Mn solute atom at the Σ3 (112) symmetric tilt grain boundary about [1-10] in fcc Ir, most stable site, one solute atom per 0.72 nm²; r2SCAN; shortest Mn-Ir distance from the solute 2.67 angstrom; Q_Bader(Mn solute) 1.00 e; magnetic moment of the Mn solute (Hirshfeld) 3.45 μ_B; Mn solute Voronoi volume 14.1 Å^3